Calculations on Ta diffusion along the Σ9 (114)[1-10] symmetric tilt grain boundary in bcc Mo with PBEsol (remark: the same calculation in r2SCAN missed its lab check) yield a Q along [22-1] (formation + migration) of 3.47 eV.

With r2SCAN, we obtain for boron diffusing along a symmetric Σ3 (112)[1-10] tilt boundary in FCC iridium (remark: this method missed its lab check) a Q along [1-10] (formation + migration) of 1.07 eV, a Q along [11-1] (formation + migration) of 3.59 eV, an activation energy in the easiest direction minus the bulk value of -1.33 eV and a segregation-corrected activation energy difference, Q_gb + E_seg − Q_bulk (easiest direction) of -2.92 eV.